{"compound": "alpha-alumina (01-12)", "space_group": "R-3c, No. 167", "system": "terminated by O over Al, from the bulk band edges", "method": "DFT (r2SCAN)", "ionization energy [eV]": 7.3}